First-principles data

zinc-blende Ge$_{0.5}$Si$_{0.5}$, point defect P$_\text{Si}$, in the growth limit that most favours this defect by r2SCAN with HSE06 band edges (remark: further charges may be stable) → E$_f$(q = +1, E$_F$ = E$_{VBM}$) 0.14 eV
ordered Cd$_{0.75}$Zn$_{0.25}$Se (space group P$\bar{4}$3m), point defect Se$_\text{i}$ by r2SCAN+rVV10 with HSE06 band edges → number of unpaired spins in charge state +1 1, number of unpaired spins in charge state 0 0.00